Computed values

We ran r2SCAN on an In atom (neighbours O at 2.18, 2.19, 2.20, 2.26 and 2.38 Å; H at 1.79 Å; nearest metal Zn at 3.04 Å; 1.79 Å from the defect) at an O vacancy holding one H (charge +1; as H on metal; the missing O was bonded to 3 In; nearest metals In at 2.0 Å, In at 2.3 Å, In at 2.5 Å, Zn at 3.6 Å and In at 3.7 Å) in amorphous In-Ga-Zn oxide (In:Ga:Zn = 3:1:2) (remark: not checked against measurements; a learned potential made the glass; without the cell's charged background, about 0.2 eV higher per unit of positive charge; with the core hole its sign may differ) and found that its initial-state In 1s binding-energy shift (relative to its element's mean in the defect-free film) is -0.04 eV and its initial-state In 1s binding-energy shift (relative to the same atom without the defect) is 0.23 eV. We ran B2GP-PLYP-D3(BJ)//ωB97X-D3(BJ) on the reaction MoH2Cl2(g) → MoHCl2(g) + H(g) (remark: not checked against measurements) and found that its bond dissociation energy at 0 K is 2.46 eV. We ran RPBE on rescaled r²SCAN geometries on a freestanding 2.12-nm-diameter nanowire oriented along the [2-1-10] direction of osmium (P63/mmc) (69 atoms per unit cell, T = 300 K, transport along the wire axis) (remark: not checked against measurements; the k-mesh may miscount a channel) and found that its ballistic conductance (Fermi level shifted by -0.2 eV) is 53.8 G₀, its ballistic conductance (Fermi level shifted by -0.1 eV) is 54.7 G₀, its ballistic conductance (Fermi level shifted by +0.1 eV) is 55.5 G₀ and its ballistic conductance (Fermi level shifted by +0.2 eV) is 56.2 G₀. When a Ga atom (bonded to 4 O; 3.71 Å from the defect) at an O vacancy holding one H (charge +1; as H on metal; the missing O was bonded to 1 In, 1 Ga and 1 Zn; nearest metals Zn at 1.9 Å, Ga at 2.0 Å, In at 2.2 Å, Ga at 2.6 Å and Ga at 2.9 Å) in InGaZnO4 with an amorphous structure is calculated with r2SCAN (remark: such values missed their lab check; a learned potential made the glass), the quadrupole coupling C_Q of ⁷¹Ga is 12.0 MHz and the field-gradient asymmetry η is 0.78.